Relaxed structures from a DFT study of Ni on Ga's site in GaSb (F-43m)

They can include metastable forms and reference structures, such as a clean host or a free molecule. Learned potentials proposed many of the starting structures, and made any amorphous part.

A periodic cell (Ga107NiSb108, charge -2, net moment 1 μB), relaxed in HSE06:
216
Lattice="0.0002 0 -18.3959 18.3976 0 -0.0002 0 -18.3979 0" pbc="T T T"
Ga 18.39 -12.274 -18.391
Ga 9.205 -9.198 -18.394
Ga 6.136 -6.13 -18.388
Ga 12.267 -6.107 -18.394
Ga 6.159 0.001 -18.392
Ga 15.279 -15.387 -18.342
Ga 9.241 -3.024 -18.328
Sb 13.678 -16.979 -16.983
Sb 1.526 -16.867 -16.867
Sb 7.696 -16.868 -16.863
Sb 4.604 -13.801 -16.862
Sb 10.734 -13.824 -16.864
Sb 16.851 -13.811 -16.874
Sb 1.53 -10.734 -16.864
Sb 7.669 -10.735 -16.862
Sb 13.795 -10.738 -16.867
Sb 4.597 -7.667 -16.863
Sb 10.735 -7.657 -16.865
Sb 16.86 -7.659 -16.864
Sb 1.529 -4.595 -16.864
Sb 7.668 -4.596 -16.864
Sb 13.793 -4.564 -16.868
Sb 4.606 -1.529 -16.864
Sb 10.8 -1.454 -16.899
Sb 16.835 -1.529 -16.868
Ga 15.276 -18.34 -15.385
Ga 12.319 -15.387 -15.383
Ga 12.208 -3.04 -15.351
Ga 6.15 -15.346 -15.343
Ga 18.387 -15.333 -15.331
Ga 3.066 -12.27 -15.332
Ga 9.214 -12.279 -15.341
Ga 15.33 -12.276 -15.332
Ga 6.135 -9.202 -15.331
Ga 12.266 -9.198 -15.334
Ga 18.392 -9.198 -15.334
Ga 3.062 -6.13 -15.332
Ga 9.198 -6.128 -15.325
Ga 15.315 -6.113 -15.347
Ga 6.136 -3.068 -15.326
Ga 18.382 -3.049 -15.345
Ga 9.218 -0.055 -15.343
Ga 3.066 0.001 -15.334
Sb 4.603 -16.864 -13.8
Sb 10.731 -16.866 -13.822
Sb 16.851 -16.873 -13.811
Sb 1.53 -13.801 -13.8
Sb 7.671 -13.802 -13.801
Sb 13.788 -13.811 -13.811
Sb 4.599 -10.734 -13.798
Sb 10.732 -10.734 -13.8
Sb 16.861 -10.734 -13.801
Sb 1.529 -7.665 -13.8
Sb 7.665 -7.668 -13.796
Sb 13.797 -7.659 -13.802
Sb 4.595 -4.6 -13.797
Sb 10.733 -4.605 -13.788
Sb 16.858 -4.591 -13.804
Sb 1.529 -1.531 -13.801
Sb 7.655 -1.532 -13.785
Sb 13.793 -1.529 -13.827
Ga 18.389 -18.392 -12.273
Ga 3.066 -15.334 -12.268
Ga 9.213 -15.344 -12.276
Ga 15.331 -15.333 -12.275
Ga 6.137 -12.271 -12.269
Ga 12.27 -12.274 -12.272
Ga 18.395 -12.267 -12.267
Ga 3.065 -9.199 -12.266
Ga 9.202 -9.201 -12.264
Ga 15.328 -9.198 -12.27
Ga 6.134 -6.132 -12.263
Ga 12.26 -6.135 -12.26
Ga 18.39 -6.127 -12.272
Ga 3.063 -3.063 -12.266
Ga 9.196 -3.069 -12.264
Ga 15.316 -3.049 -12.28
Ga 6.128 -0.004 -12.257
Ga 12.264 -0.001 -12.288
Sb 1.53 -16.865 -10.734
Sb 7.669 -16.864 -10.733
Sb 13.795 -16.867 -10.739
Sb 4.6 -13.8 -10.733
Sb 10.733 -13.8 -10.733
Sb 16.862 -13.801 -10.734
Sb 1.532 -10.733 -10.733
Sb 7.666 -10.734 -10.732
Sb 13.797 -10.734 -10.735
Sb 4.599 -7.666 -10.731
Sb 10.731 -7.668 -10.726
Sb 16.862 -7.665 -10.736
Sb 1.53 -4.599 -10.734
Sb 7.665 -4.6 -10.725
Sb 13.797 -4.595 -10.736
Sb 4.595 -1.534 -10.725
Sb 10.734 -1.53 -10.736
Sb 16.861 -1.531 -10.736
Ga 3.065 -18.395 -9.199
Ga 6.136 -15.333 -9.198
Ga 12.267 -15.336 -9.197
Ga 18.394 -15.334 -9.198
Ga 3.067 -12.267 -9.198
Ga 9.202 -12.267 -9.198
Ga 15.329 -12.27 -9.198
Ga 6.136 -9.199 -9.196
Ga 12.266 -9.201 -9.199
Ga 18.395 -9.199 -9.199
Ga 3.067 -6.13 -9.198
Ga 9.203 -6.129 -9.191
Ga 15.329 -6.13 -9.202
Ga 6.137 -3.063 -9.191
Ga 12.266 -3.061 -9.197
Ga 18.396 -3.063 -9.201
Ga 9.205 0.001 -9.195
Ga 15.328 0.001 -9.198
Sb 4.599 -16.864 -7.665
Sb 10.736 -16.866 -7.657
Sb 16.862 -16.864 -7.662
Sb 1.531 -13.8 -7.665
Sb 7.667 -13.799 -7.665
Sb 13.799 -13.801 -7.661
Sb 4.6 -10.732 -7.664
Sb 10.732 -10.727 -7.666
Sb 16.863 -10.734 -7.666
Sb 1.533 -7.666 -7.666
Sb 7.667 -7.664 -7.661
Sb 13.799 -7.667 -7.668
Sb 4.602 -4.599 -7.662
Sb 10.733 -4.593 -7.658
Sb 16.865 -4.6 -7.669
Sb 1.539 -1.534 -7.669
Sb 7.672 -1.532 -7.657
Sb 13.797 -1.529 -7.659
Ga 6.138 -18.391 -6.127
Ga 3.066 -15.333 -6.129
Ga 9.2 -15.33 -6.124
Ga 15.319 -15.346 -6.115
Ga 6.136 -12.266 -6.129
Ga 12.261 -12.263 -6.133
Ga 18.393 -12.271 -6.128
Ga 3.068 -9.199 -6.129
Ga 9.204 -9.194 -6.125
Ga 15.33 -9.202 -6.13
Ga 0.001 -6.132 -6.131
Ga 6.141 -6.126 -6.124
Ga 12.273 -6.13 -6.128
Ga 3.073 -3.063 -6.127
Ga 15.336 -3.068 -6.129
Ga 9.218 -3.048 -6.109
Ga 0.007 -0.004 -6.136
Ga 12.269 0.001 -6.106
Sb 1.532 -16.864 -4.596
Sb 7.671 -16.868 -4.594
Sb 13.798 -16.868 -4.569
Sb 4.6 -13.799 -4.598
Sb 10.737 -13.792 -4.602
Sb 16.861 -13.802 -4.594
Sb 1.532 -10.734 -4.599
Sb 7.668 -10.729 -4.597
Sb 13.799 -10.735 -4.596
Sb 4.603 -7.664 -4.598
Sb 10.734 -7.658 -4.592
Sb 16.865 -7.668 -4.6
Sb 1.539 -4.6 -4.6
Sb 7.673 -4.592 -4.592
Sb 13.797 -4.596 -4.597
Sb 4.607 -1.532 -4.593
Sb 10.741 -1.525 -4.564
Sb 16.877 -1.532 -4.61
Ga 6.141 -15.33 -3.065
Ga 18.386 -15.344 -3.052
Ga 3.067 -12.267 -3.063
Ga 9.2 -12.27 -3.065
Ga 15.32 -12.279 -3.051
Ga 0 -9.201 -3.063
Ga 6.14 -9.194 -3.061
Ga 12.267 -9.198 -3.06
Ga 3.073 -6.129 -3.062
Ga 15.336 -6.128 -3.067
Ga 0 -3.069 -3.069
Ga 3.069 0.001 -3.06
Ga 9.243 -18.335 -3.023
Ga 12.215 -15.355 -3.04
Ga 9.219 -6.109 -3.046
Ga 6.155 -3.048 -3.047
Ga 12.333 -3.024 -3.024
Ga 15.319 -0.055 -3.047
Sb 4.608 -16.866 -1.529
Sb 10.807 -16.906 -1.458
Sb 16.839 -16.866 -1.534
Sb 1.531 -13.8 -1.532
Sb 7.662 -13.792 -1.528
Sb 13.797 -13.824 -1.532
Sb 4.599 -10.727 -1.533
Sb 10.736 -10.737 -1.529
Sb 16.862 -10.734 -1.533
Sb 1.539 -7.668 -1.534
Sb 7.673 -7.658 -1.531
Sb 13.796 -7.657 -1.53
Sb 4.607 -4.593 -1.532
Sb 10.741 -4.56 -1.524
Sb 16.873 -4.605 -1.532
Sb 1.528 -1.53 -1.531
Sb 7.701 -1.525 -1.524
Sb 13.763 -1.454 -1.466
Ga 9.225 -15.355 -0.05
Ga 15.31 -3.04 -0.058
Ni 12.2 -0.069 -0.065
Ga 3.068 -15.336 0.002
Ga 6.132 -12.263 -0.004
Ga 12.265 -12.291 0
Ga 3.065 -9.201 0
Ga 15.327 -9.198 0.001
Ga 0.004 -6.135 -0.006
Ga 3.068 -3.061 0.001
Ga 18.374 -0.001 -0.002

A periodic cell (Ga107NiSb108, charge -1, net moment 2 μB), relaxed in HSE06:
216
Lattice="0.0002 0 -18.3959 18.3976 0 -0.0002 0 -18.3979 0" pbc="T T T"
Ga 15.291 -15.381 -18.362
Ga 18.389 -12.276 -18.393
Ga 6.144 -6.124 -18.393
Ga 12.269 -6.121 -18.392
Ga 9.249 -3.026 -18.362
Ga 18.386 -0.004 -18.392
Sb 13.745 -16.978 -16.917
Sb 1.531 -16.868 -16.864
Sb 7.689 -16.868 -16.869
Sb 4.604 -13.802 -16.864
Sb 10.736 -13.822 -16.869
Sb 16.849 -13.814 -16.87
Sb 1.532 -10.738 -16.864
Sb 7.67 -10.737 -16.864
Sb 13.796 -10.738 -16.865
Sb 4.605 -7.664 -16.864
Sb 10.735 -7.663 -16.864
Sb 16.866 -7.668 -16.862
Sb 1.536 -4.6 -16.862
Sb 7.682 -4.584 -16.869
Sb 13.805 -4.594 -16.857
Sb 4.605 -1.531 -16.865
Sb 10.845 -1.479 -16.917
Sb 16.859 -1.539 -16.857
Ga 12.3 -15.381 -15.371
Ga 9.248 -0.034 -15.37
Ga 15.322 -18.382 -15.34
Ga 6.147 -15.343 -15.339
Ga 18.392 -15.335 -15.331
Ga 3.069 -12.271 -15.332
Ga 9.211 -12.28 -15.339
Ga 15.331 -12.274 -15.331
Ga 0.001 -9.203 -15.33
Ga 6.138 -9.201 -15.332
Ga 12.267 -9.201 -15.332
Ga 3.071 -6.133 -15.33
Ga 9.202 -6.127 -15.331
Ga 15.33 -6.133 -15.332
Ga 0.001 -3.065 -15.332
Ga 6.142 -3.065 -15.331
Ga 12.249 -3.057 -15.34
Ga 3.069 -0.002 -15.332
Sb 4.604 -16.866 -13.801
Sb 10.737 -16.869 -13.812
Sb 16.865 -16.87 -13.797
Sb 1.532 -13.801 -13.8
Sb 7.67 -13.803 -13.801
Sb 13.792 -13.814 -13.813
Sb 4.601 -10.733 -13.8
Sb 10.733 -10.737 -13.801
Sb 16.863 -10.736 -13.799
Sb 1.534 -7.667 -13.798
Sb 7.668 -7.664 -13.8
Sb 13.799 -7.668 -13.796
Sb 4.603 -4.598 -13.799
Sb 10.738 -4.6 -13.797
Sb 16.865 -4.6 -13.797
Sb 1.536 -1.534 -13.796
Sb 7.682 -1.527 -13.813
Sb 13.804 -1.539 -13.803
Ga 3.068 -15.335 -12.268
Ga 9.209 -15.341 -12.273
Ga 15.331 -15.335 -12.27
Ga 0 -12.269 -12.264
Ga 6.136 -12.269 -12.269
Ga 12.269 -12.276 -12.273
Ga 3.068 -9.201 -12.265
Ga 9.202 -9.2 -12.268
Ga 15.332 -9.203 -12.264
Ga 0 -6.132 -12.264
Ga 6.136 -6.132 -12.264
Ga 12.266 -6.132 -12.264
Ga 3.07 -3.066 -12.264
Ga 9.202 -3.065 -12.27
Ga 15.33 -3.065 -12.264
Ga 0 -0.001 -12.264
Ga 6.144 -0.003 -12.273
Ga 12.269 -0.004 -12.276
Sb 1.532 -16.865 -10.732
Sb 7.67 -16.866 -10.734
Sb 13.798 -16.868 -10.734
Sb 4.599 -13.799 -10.735
Sb 10.733 -13.802 -10.734
Sb 16.862 -13.801 -10.733
Sb 1.532 -10.733 -10.732
Sb 7.666 -10.731 -10.735
Sb 13.797 -10.738 -10.733
Sb 4.6 -7.665 -10.732
Sb 10.733 -7.665 -10.732
Sb 16.864 -7.667 -10.731
Sb 1.534 -4.599 -10.73
Sb 7.668 -4.597 -10.733
Sb 13.799 -4.6 -10.729
Sb 4.605 -1.532 -10.733
Sb 10.735 -1.532 -10.734
Sb 16.865 -1.534 -10.729
Ga 6.133 -15.333 -9.203
Ga 12.267 -15.336 -9.197
Ga 18.394 -15.335 -9.197
Ga 3.066 -12.267 -9.198
Ga 9.201 -12.266 -9.203
Ga 15.33 -12.271 -9.196
Ga 0 -9.201 -9.197
Ga 6.135 -9.199 -9.198
Ga 12.266 -9.196 -9.201
Ga 3.068 -6.132 -9.197
Ga 9.202 -6.129 -9.197
Ga 15.332 -6.133 -9.194
Ga 0.001 -3.066 -9.194
Ga 6.138 -3.065 -9.196
Ga 12.267 -3.065 -9.196
Ga 3.064 -0.001 -9.201
Ga 9.203 -0.001 -9.197
Ga 15.33 -0.002 -9.196
Sb 4.593 -16.863 -7.672
Sb 10.734 -16.866 -7.661
Sb 16.861 -16.866 -7.661
Sb 1.529 -13.799 -7.666
Sb 7.663 -13.796 -7.672
Sb 13.798 -13.802 -7.661
Sb 4.598 -10.731 -7.666
Sb 10.731 -10.725 -7.672
Sb 16.862 -10.733 -7.664
Sb 1.533 -7.665 -7.665
Sb 7.666 -7.662 -7.666
Sb 13.797 -7.664 -7.66
Sb 4.601 -4.597 -7.664
Sb 10.733 -4.596 -7.661
Sb 16.863 -4.598 -7.662
Sb 1.531 -1.532 -7.66
Sb 7.67 -1.533 -7.66
Sb 13.796 -1.531 -7.659
Ga 6.125 -18.395 -6.14
Ga 3.062 -15.333 -6.132
Ga 9.196 -15.328 -6.135
Ga 15.323 -15.343 -6.118
Ga 6.132 -12.265 -6.132
Ga 12.262 -12.257 -6.14
Ga 18.393 -12.269 -6.129
Ga 3.066 -9.199 -6.13
Ga 9.201 -9.194 -6.132
Ga 15.33 -9.201 -6.127
Ga 0 -6.132 -6.129
Ga 6.136 -6.127 -6.128
Ga 12.269 -6.124 -6.121
Ga 3.069 -3.065 -6.127
Ga 9.211 -3.057 -6.118
Ga 15.331 -3.065 -6.124
Ga 12.265 0 -6.116
Ga 18.389 -0.003 -6.121
Sb 1.531 -16.866 -4.595
Sb 7.649 -16.859 -4.616
Sb 13.792 -16.868 -4.576
Sb 4.593 -13.796 -4.602
Sb 10.727 -13.782 -4.615
Sb 16.861 -13.803 -4.595
Sb 1.529 -10.731 -4.599
Sb 7.663 -10.726 -4.602
Sb 13.798 -10.737 -4.596
Sb 4.599 -7.662 -4.599
Sb 10.733 -7.663 -4.596
Sb 16.862 -7.664 -4.597
Sb 1.532 -4.597 -4.597
Sb 7.67 -4.596 -4.595
Sb 13.792 -4.584 -4.583
Sb 4.604 -1.533 -4.595
Sb 10.736 -1.527 -4.576
Sb 16.849 -1.527 -4.583
Ga 9.194 -18.361 -3.071
Ga 6.13 -15.328 -3.07
Ga 12.228 -15.327 -3.071
Ga 18.389 -15.341 -3.057
Ga 3.062 -12.266 -3.064
Ga 9.196 -12.262 -3.07
Ga 15.323 -12.28 -3.055
Ga 6.133 -9.194 -3.065
Ga 12.267 -9.2 -3.062
Ga 18.394 -9.2 -3.063
Ga 3.067 -6.129 -3.063
Ga 9.209 -6.124 -3.057
Ga 15.331 -6.127 -3.063
Ga 6.147 -3.057 -3.054
Ga 18.392 -3.065 -3.063
Ga 3.068 -0.001 -3.062
Ga 12.3 -3.026 -3.017
Ga 15.291 -0.034 -3.017
Sb 4.604 -16.866 -1.532
Sb 10.724 -16.857 -1.541
Sb 16.85 -16.869 -1.529
Sb 1.53 -13.802 -1.532
Sb 7.65 -13.782 -1.538
Sb 13.792 -13.822 -1.53
Sb 4.593 -10.725 -1.535
Sb 10.733 -10.736 -1.532
Sb 16.861 -10.737 -1.533
Sb 1.532 -7.665 -1.532
Sb 7.669 -7.663 -1.532
Sb 13.798 -7.663 -1.531
Sb 4.604 -4.596 -1.532
Sb 10.737 -4.585 -1.529
Sb 16.865 -4.6 -1.528
Sb 1.53 -1.532 -1.53
Sb 7.689 -1.527 -1.53
Sb 13.745 -1.479 -1.42
Ni 12.205 -18.338 -0.06
Ga 3.068 -15.336 0.001
Ga 9.195 -15.327 -0.038
Ga 6.125 -12.257 -0.003
Ga 12.265 -12.281 -0.001
Ga 3.064 -9.196 0.001
Ga 9.203 -9.2 0.001
Ga 15.33 -9.201 0.001
Ga 0 -6.133 0.001
Ga 3.069 -3.065 0.001
Ga 15.322 -3.057 -0.017
Ga 6.149 0 0

A periodic cell (Ga107NiSb108, charge -2, net moment 1 μB), relaxed in HSE06:
216
Lattice="0.0002 0 -18.3959 18.3976 0 -0.0002 0 -18.3979 0" pbc="T T T"
Ga 0.007 -12.261 -18.392
Ga 6.129 -6.139 -18.392
Ni 12.199 -18.331 -18.329
Ga 15.319 -15.35 -18.341
Ga 9.218 -3.053 -18.341
Sb 1.528 -16.867 -16.866
Sb 7.701 -16.874 -16.871
Sb 13.763 -16.933 -16.944
Sb 4.608 -13.804 -16.864
Sb 10.742 -13.834 -16.871
Sb 16.877 -13.788 -16.864
Sb 1.539 -10.728 -16.862
Sb 7.672 -10.74 -16.864
Sb 13.797 -10.738 -16.867
Sb 4.596 -7.671 -16.862
Sb 10.734 -7.661 -16.866
Sb 16.861 -7.661 -16.865
Sb 1.528 -4.595 -16.865
Sb 7.655 -4.611 -16.864
Sb 13.794 -4.57 -16.868
Sb 4.606 -1.531 -16.867
Sb 10.8 -1.497 -16.944
Sb 16.835 -1.528 -16.868
Ga 15.31 -18.341 -15.356
Ga 12.334 -15.374 -15.373
Ga 12.208 -3.045 -15.357
Ga 9.242 -0.068 -15.373
Ga 6.156 -15.351 -15.348
Ga 0.001 -15.329 -15.327
Ga 3.073 -12.27 -15.333
Ga 9.218 -12.288 -15.348
Ga 15.336 -12.269 -15.328
Ga 6.138 -9.205 -15.333
Ga 12.267 -9.2 -15.335
Ga 18.396 -9.196 -15.333
Ga 3.063 -6.13 -15.333
Ga 9.197 -6.133 -15.327
Ga 15.317 -6.116 -15.347
Ga 6.136 -3.07 -15.328
Ga 18.382 -3.051 -15.347
Ga 3.068 -0.001 -15.335
Sb 4.607 -16.866 -13.803
Sb 10.741 -16.874 -13.836
Sb 16.873 -16.866 -13.792
Sb 1.539 -13.798 -13.797
Sb 7.674 -13.806 -13.805
Sb 13.797 -13.801 -13.801
Sb 4.603 -10.735 -13.798
Sb 10.734 -10.739 -13.803
Sb 16.865 -10.728 -13.797
Sb 1.53 -7.663 -13.798
Sb 7.666 -7.671 -13.797
Sb 13.797 -7.661 -13.802
Sb 4.596 -4.6 -13.797
Sb 10.733 -4.607 -13.792
Sb 16.858 -4.592 -13.805
Sb 1.529 -1.532 -13.802
Sb 7.669 -1.531 -13.801
Sb 13.793 -1.528 -13.833
Ga 0.004 -18.392 -12.262
Ga 9.219 -15.352 -12.287
Ga 3.074 -15.335 -12.267
Ga 15.336 -15.33 -12.268
Ga 0.001 -12.266 -12.265
Ga 6.141 -12.273 -12.271
Ga 12.273 -12.269 -12.267
Ga 3.067 -9.199 -12.267
Ga 9.203 -9.206 -12.268
Ga 15.329 -9.195 -12.267
Ga 6.134 -6.133 -12.265
Ga 12.259 -6.136 -12.262
Ga 18.39 -6.125 -12.27
Ga 3.063 -3.064 -12.266
Ga 9.198 -3.071 -12.268
Ga 15.315 -3.049 -12.284
Ga 6.137 -0.008 -12.267
Ga 12.267 -0.002 -12.29
Sb 1.539 -16.864 -10.729
Sb 7.673 -16.867 -10.739
Sb 13.797 -16.867 -10.74
Sb 4.604 -13.8 -10.733
Sb 10.734 -13.805 -10.739
Sb 16.866 -13.797 -10.729
Sb 1.534 -10.731 -10.731
Sb 7.667 -10.736 -10.733
Sb 13.799 -10.729 -10.73
Sb 4.599 -7.666 -10.731
Sb 10.731 -7.671 -10.729
Sb 16.862 -7.661 -10.732
Sb 1.529 -4.597 -10.732
Sb 7.665 -4.6 -10.729
Sb 13.797 -4.595 -10.738
Sb 4.597 -1.533 -10.729
Sb 10.735 -1.531 -10.74
Sb 16.86 -1.532 -10.738
Ga 0 -15.334 -9.196
Ga 6.14 -15.336 -9.203
Ga 12.268 -15.337 -9.198
Ga 3.068 -12.268 -9.198
Ga 9.204 -12.272 -9.203
Ga 15.331 -12.267 -9.195
Ga 6.136 -9.2 -9.198
Ga 12.266 -9.198 -9.195
Ga 18.396 -9.198 -9.198
Ga 3.065 -6.13 -9.198
Ga 9.202 -6.132 -9.196
Ga 15.328 -6.126 -9.199
Ga 6.135 -3.065 -9.195
Ga 12.266 -3.062 -9.199
Ga 18.392 -3.062 -9.199
Ga 3.065 0 -9.195
Ga 9.205 -0.002 -9.198
Ga 15.328 -0.001 -9.199
Sb 4.599 -16.865 -7.67
Sb 10.736 -16.868 -7.66
Sb 16.862 -16.865 -7.663
Sb 1.533 -13.798 -7.663
Sb 7.668 -13.8 -7.668
Sb 13.799 -13.802 -7.662
Sb 4.6 -10.733 -7.665
Sb 10.732 -10.731 -7.67
Sb 16.864 -10.731 -7.663
Sb 1.532 -7.664 -7.664
Sb 7.666 -7.665 -7.663
Sb 13.797 -7.662 -7.663
Sb 4.599 -4.598 -7.663
Sb 10.732 -4.597 -7.663
Sb 16.861 -4.595 -7.663
Sb 1.529 -1.532 -7.663
Sb 7.669 -1.534 -7.662
Sb 13.795 -1.53 -7.659
Ga 6.132 -18.394 -6.134
Ga 3.067 -15.335 -6.13
Ga 9.199 -15.332 -6.128
Ga 15.32 -15.346 -6.118
Ga 6.136 -12.268 -6.131
Ga 12.261 -12.264 -6.134
Ga 18.393 -12.269 -6.126
Ga 3.067 -9.199 -6.13
Ga 9.202 -9.199 -6.13
Ga 15.329 -9.198 -6.127
Ga 6.137 -6.128 -6.126
Ga 12.27 -6.124 -6.123
Ga 18.395 -6.13 -6.13
Ga 3.066 -3.064 -6.127
Ga 9.214 -3.055 -6.118
Ga 15.33 -3.064 -6.121
Ga 12.266 0 -6.107
Ga 18.39 -0.005 -6.123
Sb 1.532 -16.865 -4.597
Sb 7.662 -16.87 -4.605
Sb 13.797 -16.866 -4.573
Sb 4.6 -13.8 -4.599
Sb 10.738 -13.795 -4.605
Sb 16.861 -13.803 -4.595
Sb 1.531 -10.732 -4.597
Sb 7.667 -10.732 -4.599
Sb 13.799 -10.736 -4.597
Sb 4.6 -7.664 -4.597
Sb 10.733 -7.664 -4.597
Sb 16.862 -7.663 -4.597
Sb 1.53 -4.597 -4.597
Sb 7.671 -4.596 -4.595
Sb 13.788 -4.585 -4.586
Sb 4.604 -1.534 -4.597
Sb 10.734 -1.532 -4.573
Sb 16.851 -1.523 -4.586
Ga 6.141 -15.333 -3.068
Ga 18.386 -15.346 -3.054
Ga 3.066 -12.268 -3.064
Ga 9.2 -12.273 -3.068
Ga 15.319 -12.282 -3.052
Ga 6.136 -9.198 -3.064
Ga 12.267 -9.2 -3.062
Ga 18.394 -9.199 -3.063
Ga 3.066 -6.129 -3.063
Ga 9.214 -6.121 -3.054
Ga 15.331 -6.122 -3.065
Ga 6.15 -3.053 -3.052
Ga 18.388 -3.065 -3.065
Ga 3.068 -0.002 -3.061
Ga 9.225 -18.347 -3.043
Ga 12.215 -15.358 -3.043
Ga 12.32 -3.013 -3.01
Ga 15.278 -0.054 -3.01
Sb 4.608 -16.869 -1.531
Sb 10.806 -16.939 -1.492
Sb 16.839 -16.864 -1.532
Sb 1.532 -13.802 -1.533
Sb 7.671 -13.803 -1.529
Sb 13.798 -13.828 -1.53
Sb 4.599 -10.731 -1.533
Sb 10.736 -10.74 -1.531
Sb 16.862 -10.735 -1.534
Sb 1.53 -7.662 -1.532
Sb 7.669 -7.664 -1.533
Sb 13.795 -7.658 -1.531
Sb 4.603 -4.597 -1.534
Sb 10.731 -4.574 -1.532
Sb 16.851 -4.585 -1.525
Sb 1.526 -1.529 -1.531
Sb 7.696 -1.533 -1.53
Sb 13.678 -1.413 -1.417
Ga 9.242 -15.374 -0.062
Ga 15.277 -3.011 -0.058
Ga 3.069 -15.337 0
Ga 6.137 -12.27 -0.007
Ga 12.269 -12.291 -0.001
Ga 3.065 -9.197 -0.002
Ga 9.205 -9.202 0
Ga 15.328 -9.199 -0.001
Ga 12.264 -6.109 0
Ga 18.388 -6.123 -0.007
Ga 3.066 -3.062 -0.001
Ga 6.159 -0.003 -0.001
Ga 18.374 0.002 0
